First-principles data

formula & system & method & average length of the stretching bonds [Å] \\
\hline
α-cristobalite SiO$_{2}$(101) with a single-silanol density of 4.9 nm⁻² & band of the Si-O stretch of OH bonded to Hf and Si (mixed with the torsion of OH bonded to Si; 2 modes per cell) at the reacting site before the step Hf-O-H* + InMe3 → Hf-O-InMe2* + CH4 (earlier: HfCl4 binds at O-H and loses Cl as HCl, then H2O replaces the grafted group's Cl with OH, releasing HCl (three times)), 1.6 nm² surface cell & PBEsol & 1.679 \\